Crystal, Space group, Case, Method, Remark, Result
Tl4CsBrF4, "Cmcm, No. 63", -, r2SCAN+rVV10, -, net magnetic moment μ 0.00 Bohr magnetons per atom
NiCaSi3, "Cmmm, No. 65", -, r2SCAN, -, net magnetic moment μ 0.00 Bohr magnetons per atom
Cr4Al2S7, "P1, No. 1", -, r2SCAN, -, mean atomic volume 18.8 Å3/atom
Al3FeO6, "R3, No. 146", -, r2SCAN+U, -, G 138.9 GPa; Young's modulus (Y) 350 GPa
TcMnBr6, "P312, No. 149", -, r2SCAN, -, magnetization μ_0M (r2SCAN) 0.00 T
Ni3Sn10As10, P3m1, -, r2SCAN, -, net magnetic moment μ 0.00 Bohr magnetons per atom
K2Mn3Te4, C222, -, r2SCAN, -, calculated density 4.31 g/cc; E_hull (compound itself excluded from the hull) 6 meV/atom; cohesive energy 3.18 eV per atom
PrK3S3, "R3c, No. 161", -, mBJ, 4f levels left out, calculated minimum direct gap minus fundamental gap with the modified Becke–Johnson potential 0.07 eV
anti-Ruddlesden–Popper Ca4As2O, I4/mmm, -, r2SCAN+rVV10, -, net magnetic moment μ 0.00 Bohr magnetons per atom
LiMnFe2O4, I-4m2, -, r2SCAN, -, formation energy per atom -1.73 eV per atom
GaBN2, "I-42d, No. 122", -, PBE, -, formation energy per atom -0.61 eV per atom
Cr3SeCl7, "P3m1, No. 156", "u: 7.0, double counting: following, kelvin: 600", "PBEsol+DMFT at 600 K with U = 7 eV, paramagnetic", -, "calculated paramagnetic-phase band gap from dynamical mean-field theory 1.7 eV; DMFT long-time local moment along one axis in the paramagnetic state, maximum over sites 3.1 μB; largest instantaneous local magnetic moment along one axis from DMFT 3.32 μB"